DFT results

transition-state theory on r2SCAN+rVV10 run on α-cristobalite SiO2(101) with 4.9 single silanols per nm², reaction O-Cu(acac)* + N2H4 → O-Cu(NHNH2)* + Hacac (co-reactant's ligand exchange; following O-H* + Cu(acac)2 → O-Cu(acac)* + Hacac; the grafted Cu is bonded to one O of the surface), 1.63 nm² cell (remark: this method missed its lab check on barriers; the products lie above the transition state) finished: log10 r (r in s⁻¹ per free site), from the gas phase at 1 Torr and 400 °C = 0.2, log10 k (s⁻¹) for barrier crossing from the adsorbed state, 100 °C = -7.5, log10 k (s⁻¹) for barrier crossing from the adsorbed state, 200 °C = -3.2, log10 k (s⁻¹) for barrier crossing from the adsorbed state, 300 °C = -0.3, log10 k (s⁻¹) for barrier crossing from the adsorbed state, 400 °C = 1.7